DFT results

crystal; symmetry; system; functional; result
InNa3O8P2; C2/m, #12; tin replacing phosphorus, 1 in 8; LDA; "M_tot per cell 1.001 μ_B; largest local magnetic moment (spin contribution) 0.499 μ_B"
(11-20) BeHgMgS3 surface; P3m1, #156; 3.9 Å film; WC; IP 5.9 eV